| crystal | system | functional | remark | result |
|---|---|---|---|---|
| Ag at the Σ5 (210)[001] symmetric tilt grain boundary in fcc Ir | substituting for Ir 1.9 Å from the boundary plane, one solute atom per 0.83 nm² | r²SCAN | this method missed its lab check | solute binding energy relative to a substitutional site in bulk Ir, negative if bound -0.53 eV |
| Al at the Ir(111)/bcc Ta(110) coincidence interface | substituting on the most open Ir site, one solute atom per 0.77 nm², matched at 6:5 surface cells, rotated by 19.5°, Ta strained by 0.8% and -1.3% | r²SCAN | not checked against measurements; an idealized interface, with no sites tried inside the Ta | solute binding energy relative to a substitutional site in bulk Ir, negative if bound 0.80 eV |
| S at the coincidence interface of Ir(111) with N-terminated TiN(111) | one solute atom per 1.02 nm², matched at 16:13 surface cells, rotated by 13.9°, TiN strained by 0.8% and 0.8% | r²SCAN | not checked against measurements; an idealized interface, with no sites tried inside the TiN | impurity segregation energy from substitutional solution in bulk iridium, energetically most favourable site (negative if bound) -2.56 eV |
| interfacial Cl in the Ir(111)/Si3N4(0001) coincidence interface (beta polymorph of Si3N4) | solute at the most stable interstitial site, one per 1.60 nm², 25:3 coincidence cell, 30° rotation, Si3N4 strained by 3.2% and 3.2% | r²SCAN | not checked against measurements; an idealized interface, with no sites tried inside the Si3N4 | solute binding energy relative to a substitutional site in bulk Ir, negative if bound -4.24 eV |
| interfacial F in the Ir(111)/SiO2(0001) coincidence interface (crystalline SiO2, α-quartz structure, O-terminated) | substitutional on Ir (0.1 Å from the interface plane, one solute per 0.83 nm²), 13:4 commensurate cells, misorientation 13.9°, SiO2 strains -0.4% and -0.4% | r²SCAN | not checked against measurements; an idealized interface, with no sites tried inside the SiO2; the partner has distorted; a lower, rearranged form isn't counted; the solute relaxes over 1 Å off that site | solute binding energy relative to a substitutional site in bulk Ir, negative if bound -3.41 eV |
| F at the CSL interface of Ir(111) with two graphene layers | solute density one per 0.83 nm², 13:16 coincidence cell, 13.9° rotation, graphene strained by -0.5% and -0.5% | RPBE+D4 | not checked against measurements; an idealized interface, with no sites tried inside the graphene | impurity segregation energy from substitutional solution in bulk iridium, energetically most favourable site (negative if bound) -3.98 eV |
| interfacial F in coherently matched Ir(111)/Ru(0001) | one solute per 0.77 nm² of interface, lattice-matched at 1:1 surface cells with a 0° twist, mismatch strain of 0.5% and 0.5% taken up by Ru | r²SCAN | not checked against measurements; an idealized interface, with no sites tried inside the Ru | impurity segregation energy from substitutional solution in bulk iridium, energetically most favourable site (negative if bound) -0.43 eV |
| Th at the Ir(111)/Ti(0001) coincidence interface | one solute per 1.02 nm² of interface, lattice-matched at 16:13 surface cells with a 13.9° twist, mismatch strain of 2.7% and 2.7% taken up by Ti | GGA-PBEsol | not checked against measurements; an idealized interface, with no sites tried inside the Ti; the interface's composition is only metastable; a lower structure may exist | impurity segregation energy from substitutional solution in bulk iridium, energetically most favourable site (negative if bound) -0.93 eV |
| phosphorus at the coincidence-lattice interface of iridium (111) with the tantalum-terminated (0001) face of WC-type TaN | substitutional on Ir (3.4 Å from the interface plane, one solute per 1.02 nm²), 16:13 commensurate cells, misorientation 13.9°, TaN strains 2.7% and 2.7% | r²SCAN | not checked against measurements; an idealized interface, with no sites tried inside the TaN | solute binding energy relative to a substitutional site in bulk Ir, negative if bound -0.50 eV |
| O at the Ir(111)/3C-SiC(111) coincidence interface with Si-terminated SiC | substituting on the most open Ir site, one solute atom per 0.77 nm², matched at 4:3 surface cells, rotated by 30°, SiC strained by 1.9% and 1.9% | r²SCAN | not checked against measurements; an idealized interface, with no sites tried inside the SiC; the solute relaxes over 1 Å off that site | solute binding energy relative to a substitutional site in bulk Ir, negative if bound -1.99 eV |